Computed values

PBEsol run on low-cristobalite SiO2(101) (single-silanol coverage: 4.9 nm⁻²), band of the O-H stretch of hydrogen-bonded OH bonded to Al and Si (one mode per cell) at the reacting site after the step O-SiMe3* + AlMe3 → O-AlMe2* + SiMe4 (earlier: SiMe3(NMe2) binds at O-H and loses NMe2 as HNMe2), A_cell = 1.6 nm² (remark: not checked against measurements; the product may have lower forms) finished: infrared intensity I⊥ (per cell, field perpendicular to the surface plane) = 1.1 km/mol